Computed values

crystal; space group; functional; result
AgNi2In; F-43m; DFT (r2SCAN); "density of states within about 0.2 eV of the Fermi energy 0.601 states/eV per atom; average Fermi velocity 5.758 10⁵ m/s"
cubic perovskite CaMoO₃; -; PBE+SOC; density of states within about 0.2 eV of the Fermi energy 0.368 states/eV per atom